ZrAuGa (space group P-6m2) was studied in r2SCAN, where its elastic constant (C11) equals 249 GPa, its elastic constant (C12) equals 126 GPa, its elastic constant (C13) equals 83.9 GPa, its elastic constant (C33) equals 187 GPa and its elastic constant (C44) equals 81.7 GPa.

Within r2SCAN+rVV10, MgAl<sub>2</sub>Te<sub>2</sub>Se<sub>2</sub> (space group P1, no. 1) is found to have an elastic constant (C44) of 29.7 GPa, an elastic constant (C55) of 29.6 GPa, an elastic constant (C66) of 23.1 GPa, an elastic constant (C14) of -0.7 GPa, an elastic constant (C15) of -1.1 GPa and an elastic constant (C16) of -1.4 GPa.

Within r2SCAN, Sr<sub>8</sub>Ag (space group I4/mmm, no. 139) is found to have an elastic constant (C11) of 14.3 GPa, an elastic constant (C12) of 8.9 GPa, an elastic constant (C13) of 10.5 GPa, an elastic constant (C33) of 22.2 GPa, an elastic constant (C44) of 11.7 GPa and an elastic constant (C66) of 9.5 GPa.

SrPtN (space group P4/mmm) was studied in r2SCAN, where its elastic constant (C11) equals 122 GPa, its elastic constant (C12) equals 50.8 GPa, its elastic constant (C13) equals 42.2 GPa, its elastic constant (C33) equals 546 GPa, its elastic constant (C44) equals 24.3 GPa and its elastic constant (C66) equals 52.5 GPa.

Ni2ZrTe3 (space group P21/m) was studied in r2SCAN+rVV10, where its elastic constant (C11) equals 36.5 GPa, its elastic constant (C12) equals 20.1 GPa, its elastic constant (C13) equals 22.1 GPa, its elastic constant (C22) equals 91.1 GPa, its elastic constant (C23) equals 26.3 GPa and its elastic constant (C33) equals 76.0 GPa.

Cs<sub>2</sub>TiGe<sub>3</sub>O<sub>9</sub> (space group P6<sub>3</sub>/m, no. 176) was studied in r2SCAN, where its elastic constant (C11) equals 124 GPa, its elastic constant (C12) equals 27.3 GPa, its elastic constant (C13) equals 46.2 GPa, its elastic constant (C33) equals 167 GPa and its elastic constant (C44) equals 42.0 GPa.

Y<sub>3</sub>PdPtAgIn<sub>3</sub> (space group P-6, no. 174) was studied in r2SCAN, where its elastic constant (C11) equals 150 GPa, its elastic constant (C12) equals 56.2 GPa, its elastic constant (C13) equals 77.2 GPa, its elastic constant (C33) equals 109 GPa and its elastic constant (C44) equals 53.7 GPa.

Within r2SCAN, Zr4SnC3 (space group P63/mmc) is found to have an elastic constant (C11) of 343 GPa, an elastic constant (C12) of 86.9 GPa, an elastic constant (C13) of 92.2 GPa, an elastic constant (C33) of 306 GPa and an elastic constant (C44) of 114 GPa.